F on O's site next to a vacancy of O in ZrSiO4 (I41/amd) (in the lowest form on its migration path) was studied in PBEsol (remark: a rival form or path lies close; not checked against measurements), where its defect relaxation volume in charge state +1 at EF = E_VBM equals -3.0 Å3 and its V_rel (q = +1, EF = CBM) equals 1.2 Å3.
A Ga atom (with a share of the trapped electrons; neighbours O at 1.82, 1.88 and 1.94 Å; nearest metal Zn at 2.45 Å; 1.28 Å from the defect) at an O vacancy (charge 0; the missing O was bonded to 1 In, 1 Ga and 2 Zn; nearest metals Ga at 1.3 Å, Zn at 1.8 Å, Zn at 1.9 Å, In at 2.4 Å and In at 3.3 Å) in amorphous multicomponent oxide with In, Ga and Zn cations in a mole ratio of 2:3:1 was studied in LAK on r2SCAN geometries (remark: such values missed their lab check; a learned potential made the glass), where its NQCC C_Q for Ga-71 equals 20.8 MHz and its quadrupolar asymmetry parameter ηQ equals 0.54.
Within PBEsol ΔSCF on r2SCAN+rVV10 geometries, a Ru atom (bonded to H and 6 C, and to 3 Rh of the surface) of intact adsorbed Ru(EtCp)2 on bare Rh(111) (coverage 1.01 per nm²) (remark: not checked against measurements; partly dissociated, with a bond stretched by over 18%; less sure for a transition metal in a compound) is found to have a core-level Ru 3d5/2 binding-energy shift (relative to Ru bonded to 10 C in gaseous Ru(EtCp)2, after adding the adsorbate-free surface's work function) of -0.49 eV.
the aqueous cleavage of the Si-H bond of SiH2(NH2)-H (a cluster model of hydrogen-rich nitride or polysilazane) by F⁻ (3 added explicit waters, c(etchant) = 1 mol/L, along the associative path) was studied in DLPNO-CCSD(T)/CBS//B3LYP-D4 plus ωB97M-V/SMD solvation (remark: this method missed its lab check), where its reactant-complex free energy at 25 °C, referenced to the free reactants equals 31.5 kJ/mol, its relative Gibbs energy of TS1 (Si-F formation, 25 °C, separated reactants taken as zero) equals 49.8 kJ/mol, its Gibbs energy change from the separated reactants to the first intermediate (adduct) at 25 °C equals 39.4 kJ/mol, its ΔG‡(TS2, H transfer) measured from the separated reactants at 25 °C equals 55.7 kJ/mol, its relative Gibbs energy of the adduct INT2 (25 °C, separated reactants as zero) equals 33.6 kJ/mol and its ΔG‡ for Si-O bond formation via TS3 measured from the separated reactants at 25 °C equals 72.3 kJ/mol.
Within r2SCAN on HSE06 geometries, La on Hf's site next to Si on Hf's site in HfSiO4 (I41/amd) (charge -2, spin 1/2, about C1 symmetry, nucleus: Si with 3 O at 1.71 to 1.77 Å, part of the defect and with the most spin) (remark: the isotropic part lacks core polarization) is found to have an isotropic part of the ²⁹Si hyperfine tensor of -2451 MHz and an axial spin-dipolar term b of the ²⁹Si A-tensor (A∥ = a_iso + 2b) of -51.8 MHz.
The nickel–tin complex (Ni_i–Sn_Si) in diamond cubic silicon (Fd-3m) (charge +1, spin 1/2, about Cs symmetry, nucleus: Sn with 4 Si at 2.51 to 2.66 Å and 1 Ni at 2.52 Å, part of the defect, 2.52 Å from the atom with the most spin) was studied in HSE06 (remark: sensitive to the k-mesh), where its Voronoi atomic spin population ρ equals 0.106 electrons, its s-projected spin magnetization within the atom's PAW sphere equals 0.003 electrons, its PAW-sphere p spin population of the atom equals 0.071 electrons, its d-orbital spin population in the atom's PAW sphere equals -0.002 electrons and its Nf↑ − Nf↓ in the atom's PAW sphere equals -0.001 electrons.
Within r2SCAN ΔSCF, the magnesium–gallium complex (Mg_Ti–Ga_Ti) in rutile titania (charge -3, atom: Ga with 6 O at 1.93 to 2.00 Å, part of the defect) (remark: such values missed their lab check, which had only other elements) is found to have a Ga 2p core-level shift with respect to Ga_Ti in the -1 charge state of -0.10 eV, an initial-state component of the Ga 2p XPS chemical shift, referenced to gallium substituting for titanium in the -1 charge state of -0.10 eV and a final-state contribution to the Ga 2p core-level shift relative to Ga on the Ti site in charge state -1 of 0.00 eV.
Within r2SCAN+rVV10, Mg/Ti co-substituted wurtzite Al0.67Sc0.33N with cation-site fractions of 4.17% Mg and 4.17% Ti (zero external stress, single Al28Sc16Ti2Mg2N48 SQS cell, lowest-lying free (unconstrained) switching path found, 48-f.u. cell) (remark: not checked against measurements) is found to have a transition-state energy for polarization switching, relative to the initial polar state of 41.5 meV per formula unit.